Calculated properties

rev-vdW-DF2 run on α-Al2O3 (surface orientation (0001), no adsorbates), ordered monolayer of the thiol C12H23F3S (R-SH → RS* + H*, R = 12,12,12-trifluorododecyl, H* on a surface anion), grafting density 3.83 molecules/nm², 3 per simulation cell (remark: not checked against measurements; includes a rearrangement of the surface; a surface atom has sunk, which raises the work function, and another form may be as low) finished: reaction energy per molecule (from the uncoated surface and the gas, negative if favourable) = -2.30 eV, reaction energy per area (from the uncoated surface and the gas, negative if favourable) = -8.8 eV/nm²
scalar-relativistic r2SCAN run on neutral Fe atom interacting with a neutral Bi atom in vacuum, unrestricted formalism, lowest electronic state obtained finished: net number of unpaired spins (0.35 Å apart) = 3, net number of unpaired spins (0.4 Å apart) = 3, net number of unpaired spins (0.45 Å apart) = 1, net number of unpaired spins (0.5 Å apart) = 1, net number of unpaired spins (0.6 Å apart) = 1, net number of unpaired spins (0.7 Å apart) = 3
optB88-vdW//r2SCAN+rVV10 run on clean (110) surface of tungsten, ZrCl4 adsorbed, in-plane cell area 1.13 nm² (remark: not checked against measurements; the adsorbed molecule has a nearly broken bond) finished: molecular adsorption energy (negative if bound) = -2.90 eV
LDA run on wz-AlN with a cation-site La concentration of 8.33%, (0001) growth plane, -3% biaxial strain, one quasi-random Al44La4N48 simulation cell, free of domain walls (remark: the same calculation in r2SCAN+rVV10 missed its lab check) finished: piezoelectric constant d33,f of a clamped film (along its normal) = 3.00 pm/V